r2SCAN run on CaGa2Se2S2 (Cccm) finished: band gap pressure coefficient = -7.7 meV/GPa, theoretical ∂E_g/∂(ln V) = 0.29 eV, theoretical volume deformation potential of the minimum direct band gap = -0.01 eV, bulk modulus = 37.6 GPa
r2SCAN run on MgNaAs (P4/nmm, No. 129) finished: band gap pressure coefficient = 117 meV/GPa, theoretical ∂E_g/∂(ln V) = -4.29 eV, theoretical volume deformation potential of the minimum direct band gap = -4.29 eV, bulk modulus = 36.5 GPa
r2SCAN run on ZnS (P3m1) finished: band gap pressure coefficient = 59.1 meV/GPa, theoretical ∂E_g/∂(ln V) = -4.64 eV, theoretical volume deformation potential of the minimum direct band gap = -4.64 eV, bulk modulus = 78.5 GPa [measured: ZnS (zincblende, F-43m): bulk modulus = 77 GPa; ZnS (β, F-43m): pressure slope of the gap = 57 meV/GPa]
r²SCAN+rVV10 run on MnCuYTe₃ (Cmcm, No. 63) finished: band gap pressure coefficient = -33.9 meV/GPa, theoretical ∂E_g/∂(ln V) = 0.73 eV, theoretical volume deformation potential of the minimum direct band gap = 0.74 eV, fractional change in magnetic moment per fractional change in volume = 0.06, bulk modulus = 21.6 GPa
r2SCAN run on Gd₄Ba₃O₉ (R3, No. 146) finished: band gap pressure coefficient = 19.3 meV/GPa, theoretical ∂E_g/∂(ln V) = -2.02 eV, theoretical volume deformation potential of the minimum direct band gap = -2.02 eV, fractional change in magnetic moment per fractional change in volume = 0.02, bulk modulus = 105 GPa
r2SCAN run on AlTlF₄ (I4/mcm, No. 140) finished: band gap pressure coefficient = -6.4 meV/GPa, theoretical ∂E_g/∂(ln V) = 0.36 eV, theoretical volume deformation potential of the minimum direct band gap = 0.36 eV, bulk modulus = 56.3 GPa
r²SCAN+rVV10 run on RbAuS (Cmcm) finished: band gap pressure coefficient = -13.2 meV/GPa, theoretical ∂E_g/∂(ln V) = 0.27 eV, theoretical volume deformation potential of the minimum direct band gap = -0.44 eV, bulk modulus = 20.4 GPa
r2SCAN run on BiY₆O₁₂ (R3̄, No. 148) finished: band gap pressure coefficient = 3.2 meV/GPa, theoretical ∂E_g/∂(ln V) = -0.49 eV, theoretical volume deformation potential of the minimum direct band gap = -0.49 eV, fractional change in magnetic moment per fractional change in volume = 0.15, bulk modulus = 153 GPa
r2SCAN run on CrY₆Ge₂S₁₄ (P1, No. 1) finished: band gap pressure coefficient = -3.8 meV/GPa, theoretical ∂E_g/∂(ln V) = 0.23 eV, fractional change in magnetic moment per fractional change in volume = 0.05, bulk modulus = 61.7 GPa
r²SCAN+rVV10 run on C4H14F5InN2 (Ibam) finished: band gap pressure coefficient = -13.1 meV/GPa, theoretical ∂E_g/∂(ln V) = 0.38 eV, theoretical volume deformation potential of the minimum direct band gap = 0.11 eV, bulk modulus = 29.0 GPa
r²SCAN+rVV10 run on C8H18N2NiP2S2 (P21/c) finished: band gap pressure coefficient = -67.5 meV/GPa, theoretical ∂E_g/∂(ln V) = 0.66 eV, theoretical volume deformation potential of the minimum direct band gap = 0.66 eV, bulk modulus = 9.7 GPa
r²SCAN+U run on Sr(VO)₂(PO₄)₂·4H₂O (Cc, No. 9) finished: band gap pressure coefficient = 8.4 meV/GPa, theoretical ∂E_g/∂(ln V) = -0.65 eV, theoretical volume deformation potential of the minimum direct band gap = -0.40 eV, fractional change in magnetic moment per fractional change in volume = 0.15, bulk modulus = 77.4 GPa
r2SCAN run on Al₂Ir₂Mn₂TiHf (P4̄m2, No. 115) finished: band gap pressure coefficient = -3.2 meV/GPa, theoretical ∂E_g/∂(ln V) = 0.52 eV, theoretical volume deformation potential of the minimum direct band gap = 0.80 eV, fractional change in magnetic moment per fractional change in volume = 0.79, bulk modulus = 163 GPa
r²SCAN+rVV10 run on SnAg₂SrSe₂S₂ (C2, No. 5) finished: band gap pressure coefficient = -42.7 meV/GPa, theoretical ∂E_g/∂(ln V) = 1.74 eV, theoretical volume deformation potential of the minimum direct band gap = 1.46 eV, bulk modulus = 40.9 GPa
r²SCAN+rVV10 run on Zn₂P₂S₆ (R3̄, No. 148) finished: band gap pressure coefficient = 56.5 meV/GPa, theoretical ∂E_g/∂(ln V) = -1.54 eV, theoretical volume deformation potential of the minimum direct band gap = 0.37 eV, bulk modulus = 27.4 GPa
r²SCAN+U run on Cr₂Ga₂Bi₂O₉ (Pbam, No. 55) finished: band gap pressure coefficient = -35.5 meV/GPa, theoretical ∂E_g/∂(ln V) = 3.72 eV, theoretical volume deformation potential of the minimum direct band gap = 3.37 eV, fractional change in magnetic moment per fractional change in volume = 0.11, bulk modulus = 105 GPa
r²SCAN+U run on Fe5Nb(PO4)6 (P1) finished: band gap pressure coefficient = -30.3 meV/GPa, theoretical ∂E_g/∂(ln V) = 4.04 eV, theoretical volume deformation potential of the minimum direct band gap = 4.14 eV, fractional change in magnetic moment per fractional change in volume = 0.00, bulk modulus = 133 GPa
r2SCAN run on Al₁₁MgLaO₁₉ (P6₃mc, No. 186) finished: band gap pressure coefficient = 27.3 meV/GPa, theoretical ∂E_g/∂(ln V) = -5.56 eV, theoretical volume deformation potential of the minimum direct band gap = -5.94 eV, bulk modulus = 204 GPa
r²SCAN+rVV10 run on PdS2 (C2/m) finished: band gap pressure coefficient = -133 meV/GPa, theoretical ∂E_g/∂(ln V) = 4.48 eV, theoretical volume deformation potential of the minimum direct band gap = 5.13 eV, bulk modulus = 33.8 GPa
r2SCAN run on WSiO₅ (C2/c, No. 15) finished: band gap pressure coefficient = 17.8 meV/GPa, theoretical ∂E_g/∂(ln V) = -0.86 eV, theoretical volume deformation potential of the minimum direct band gap = -0.86 eV, bulk modulus = 48.5 GPa
r²SCAN+rVV10 run on Ni₃Cs₂S₄ (P6₃/mmc, No. 194) finished: band gap pressure coefficient = -8.5 meV/GPa, theoretical ∂E_g/∂(ln V) = 0.24 eV, theoretical volume deformation potential of the minimum direct band gap = -0.02 eV, bulk modulus = 28.4 GPa
r²SCAN+rVV10 run on YbN₃O₉ (P2₁/c, No. 14) finished: band gap pressure coefficient = 31.9 meV/GPa, theoretical ∂E_g/∂(ln V) = -0.81 eV, theoretical volume deformation potential of the minimum direct band gap = -0.82 eV, fractional change in magnetic moment per fractional change in volume = -0.03, bulk modulus = 25.4 GPa
r2SCAN run on SrZn(SO4)2 (R-3) finished: band gap pressure coefficient = 76.6 meV/GPa, theoretical ∂E_g/∂(ln V) = -5.06 eV, theoretical volume deformation potential of the minimum direct band gap = -5.76 eV, bulk modulus = 66.1 GPa
r²SCAN+rVV10 run on C₇H₁₀N₂ (P2₁/c, No. 14) finished: band gap pressure coefficient = -80.6 meV/GPa, theoretical ∂E_g/∂(ln V) = 0.95 eV, theoretical volume deformation potential of the minimum direct band gap = 0.89 eV, bulk modulus = 11.8 GPa